First-principles data

| compound | space group | functional | remark | magnetic moment [μB per atom] |
|---|---|---|---|---|
| RbTiCdAs2 | Pnma | r2SCAN | - | 0.2 |
| CaScCH | P63mc | r2SCAN | - | 0.0 |
| Y2Ni2O5 | P2_1/c | r2SCAN+U | - | 0.0 |
| PbBeF6 | P2_1/m | r2SCAN | - | 0.0 |
| V3W5Cu2 | P4mm | r2SCAN | - | 0.0 |
| CaMgCu2As2 | R-3m | r2SCAN | - | 0.0 |
| CaWS4 | I41/a | r2SCAN | - | 0.0 |
| VBe3 | Pm-3m | r2SCAN | - | 0.0 |
| low-cristobalite AlPO4 | C2221 | r2SCAN | - | 0.0 |
| InTi3N5 | P-1 | r2SCAN | - | 0.0 |
| TiTe | Pnma | r2SCAN+rVV10 | - | 0.0 |
| Ag2MgGeS4 | Pmn21 | r2SCAN | - | 0.0 |
| LaCoSn | P6_3/mmc | r2SCAN | - | 0.0 |
| AuSbS3 | C2/m | r2SCAN+rVV10 | - | 0.0 |
| Fe6GaH | R-3 | PBEsol | - | 1.6 |
| FeSc3O6 | Pcca | r2SCAN+U | - | 0.0 |
| SnSe3 | C2/m | r2SCAN+rVV10 | - | 0.0 |
| Pb5(PO4)2(P2O7) | R-3m | r2SCANh | - | 0.0 |
| Cd3(BO3)2 | R-3c | r2SCAN | - | 0.0 |
| Sn3VO5 | P4mm | r2SCAN+U+rVV10 | the magnetic order is undecided | 0.0 |
| Sr3Al2S6 | Pbam | r2SCAN | - | 0.0 |
| ZrNbMn4 | F-43m | PBEsol | - | 0.5 |
| CoSnF4 | P-1 | r2SCAN+U+rVV10 | - | 0.0 |
| TaMoCrC | P6_3mc | r2SCAN | - | 0.0 |
| Ag2HfVO5 | P-1 | r2SCAN+U | - | 0.0 |
| V2MoS6 | P63/mcm | r2SCAN+rVV10 | the magnetic order is undecided | 0.2 |
| AuGeSe3 | P21/m | r2SCAN+rVV10 | - | 0.0 |
| Pd2CuHg | P4/mmm | r2SCAN | - | 0.0 |
| CaSiAs2S6 | C2 | r2SCAN | - | 0.0 |
| Ca2FeGeO6 | P2_1/c | r2SCAN | - | 0.0 |
| WNF | P4/nmm | r2SCAN | - | 0.0 |
| Ca4PdO6 | R-3c | r2SCAN | - | 0.0 |